Computed values

compound; space group; case; theory; remark; calculated least direct gap [eV]
SmCoO3; R-3c; no spin; r2SCAN+U; 4f levels left out; 1.67